Calculated properties

crystal & space group & system & method & remark & result \\
\hline
baddeleyite-type hafnium oxide & - & S–Ba complex (S$_{\mathrm{O}}$–Ba$_{\mathrm{Hf}}$), charge +2, at a 3-fold site of O, C1 symmetry, atom: the defect's S, with 2 O, 3 Hf and 1 Ba as neighbours & DFT-r2SCAN & - & largest principal self-force constant with all other atoms frozen 34.8 eV/Å²; second-largest eigenvalue of the single-atom Hessian (all other atoms frozen) 26.8 eV/Å²; self-force constant along the softest principal axis with the rest of the lattice frozen 19.3 eV/Å² \\
amorphous phase of In-Ga-Zn-O with 10:1:1 cation stoichiometry & - & In atom (bonded to 6 O at 2.04 to 2.43 Å), pristine, quenched model 6 & r²SCAN with semicore states & such values missed their lab check, which had only other elements; a learned potential made the glass & nuclear quadrupole interaction constant C_Q(¹¹⁵In) -286 MHz \\
vacancy of B beside O on N's site in free-standing monolayer h-BN & - & - & r²SCAN+rVV10 & such values missed their lab check & acceptor ionization energy (-/0) 2.35 eV; Fermi-level position of the 0/-1 charge-state transition, with the vacuum level as zero -3.69 eV \\
α-Al2O3 & R-3c & Hg on Al's site, net spin 1 μB at charge +2 and 2 μB at charge +1 & DFT-HSE06 & - & transition level ε(+/2+) measured from the VBM 0.34 eV; transition level ε(+/2+) measured down from the CBM 7.77 eV \\
bond-breaking step Si$_3$H$_8$* → SiH$_3$SiH$_2$* + SiH$_3$* on C54-TiSi$_2$(131) (a < b < c) terminated in Si/Ti & - & - & RPBE//rev-vdW-DF2 & not checked against measurements; an adsorbate has partly split & reaction energy at infinite separation of the adsorbed species -1.37 eV \\
first intermediate in the aqueous cleavage of the Si-N bond of Si(NH2)F2-N(SiH3)2 (a cluster model of silicon nitride) by HF2⁻ with NH4⁺ & - & 3 further explicit waters, etchant at 1 mol/L, its parts already together, associative path; at this point: adduct & B3LYP-D4/C-PCM & - & d(Si–N) for the bond to the leaving group 1.750 Å \\
PH3 adsorbed on AlN(10-10), with one NH2 on each top Al and one H on each top N & - & coverage 1.08 per nm², intact & HSE06-D3//r²SCAN+rVV10 & not checked against measurements & ΔE$_{ads}$ (negative means binding) -0.30 eV \\
•Al≡N3 dangling bond with the Al replaced by Mg, near the interface of Si$_3$N$_4$ on polar-face Al$_{0.25}$Ga$_{0.75}$N & - & in Al$_{0.25}$Ga$_{0.75}$N, 0.7 Å from the metal-polar Al$_{0.25}$Ga$_{0.75}$N(0001)/Si$_3$N$_4$ interface (no. 1) & DFT-HSE06 & one site in one model; shallow levels aren't counted & charge state stable throughout the band gap of Al$_{0.25}$Ga$_{0.75}$N 0.00 e \\
amorphous InGa$_3$Zn$_2$O$_8$ with an amorphous Al$_2$O$_3$ overlayer & - & Al atom (bonded to 3 O at 1.74 to 1.77 Å and 1 N at 1.81 Å; bonded to the added N; 0.3 Å into the amorphous InGa3Zn2O8 from the interface) at an O vacancy with added NH (charge 0; 0.6 Å into the amorphous Al2O3 from the interface) in a stack & PBEsol ΔSCF on HSE06 geometries & atoms' shifts narrowly missed their lab check; one small model of the interface; includes a wider rearrangement of the stack; the frozen core made Al's shifts 12% off in test molecules; includes this model's interface dipole & Al 2p chemical shift from the average binding energy in the bulk-like region of the amorphous Al$_2$O$_3$ in the absence of the defect -0.76 eV; initial-state component of the Al 2p binding-energy shift, referenced to the average peak position inside the pristine a-Al$_2$O$_3$ -0.56 eV; final-state contribution to the Al 2p core-level shift relative to the mean line inside defect-free amorphous Al$_2$O$_3$ -0.20 eV \\
amorphous phase of In-Ga-Zn-O with 3:1:1 cation stoichiometry & - & O atom (bonded to 2 In and 2 Zn; 3.27 Å from the defect) at an O vacancy with one H 3.6 Å away (charge -1; as H on metal; the missing O was bonded to 2 In and 1 Zn; the metals nearest to the vacant site are In at 1.6 Å, In at 2.1 Å, In at 2.2 Å, Zn at 2.6 Å and Zn at 3.1 Å) & HSE06 on r²SCAN geometries & such values missed their lab check; a learned potential made the glass; it may ionize in a larger cell; metals trap two of the electrons, and in HSE06 such forms are almost never as stable as charge +1 & ¹⁷O quadrupole coupling constant (C_Q) -2.76 MHz \\
Hf(NH$_3$)F$_2$* fragmentation step giving HfF$_2$* + NH$_3$* on a HfN(100) slab with an Hf/N mixed termination & - & - & RPBE//rev-vdW-DF2 & this method puts whole depositions too far uphill & reaction energy at infinite separation of the adsorbed species 0.23 eV \\
magnesium oxide & - & H–N complex (H$_{\mathrm{i}}$–N$_{\mathrm{O}}$), q = +1, point group Cs, approximately C_3v & PBEsol at r²SCAN's lattice & - & bond length r(H–N) in the defect centre 1.035 Å; H···A distance (A = nearest acceptor faced by the defect H, here O) 2.16 Å \\